Calculated properties

[r2SCAN meta-GGA] sodium in place of an titanium atom in amorphous Ti47N33O20, averaged over the different sites (remark: a learned potential made the glass): Bader charge of Na = 0.82 e, Bader volume of Na = 6.5 Å³, magnetic moment of Na = 0 μB, distance from Na to its nearest atom = 2.17 Å
[r2SCAN meta-GGA] Ni3Si (Pm-3m), Na atom occupying a Ni lattice site (Na_Ni): Bader charge of Na = 0.73 e, magnetic moment of Na = 0 μB, relaxation volume = 7.4 Å³, shortest Na-Ni distance = 2.50 Å, shortest Na-Si distance = 2.60 Å